Formula  Symmetry  Case  Method  Remark  Result
Ni$_2$Si  No. 62  solute Al atoms, rich limits set by the pure elements or spontaneous vacancies, ignoring other compounds  DFT (r2SCAN)  not checked against measurements  activation energy for interstitial diffusion at equilibrium under Ni-rich conditions, referenced to the most stable site 5.89 eV; activation energy for interstitial diffusion at equilibrium under Si-rich conditions, referenced to the most stable site 4.31 eV
Mo$_2$C  No. 60  solute Be atoms, rich limits set by the pure elements or spontaneous vacancies, ignoring other compounds  RPBE on r2SCAN geometries  not checked against measurements  activation energy for interstitial diffusion at equilibrium under Mo-rich conditions, referenced to the most stable site 2.41 eV; activation energy for interstitial diffusion at equilibrium under C-rich conditions, referenced to the most stable site 2.69 eV
NiSi2  Fm-3m  dissolved Ru, rich limits set by the pure elements or spontaneous vacancies, ignoring other compounds  DFT (r2SCAN)  not checked against measurements  activation energy for interstitial diffusion at equilibrium under Ni-rich conditions, referenced to the most stable site 5.57 eV; activation energy for interstitial diffusion at equilibrium under Si-rich conditions, referenced to the most stable site 5.91 eV